DFT results

Task: estimate the r2SCAN result for an H atom (of a hydroxyl; nearest O at 0.978 and 2.33 Å; its O has Ga at 1.97 Å (which has 5 O), In at 2.22 Å (6 O), In at 2.48 Å (6 O)) at an O vacancy holding two H (charge +2; as one H on metal and a hydroxyl; the missing O was bonded to 2 In and 2 Zn; nearest metals Zn at 1.7 Å, Zn at 1.9 Å, In at 2.9 Å, In at 3.4 Å and Ga at 3.5 Å) in amorphous InGaZnO4 (cooled at 270 K/ps) (remark: such values missed their lab check, which had only other elements; a learned potential made the glass; includes a lasting rearrangement of the glass).
Answer: quadrupole coupling C_Q of ²H 0.263 MHz and field-gradient asymmetry η 0.03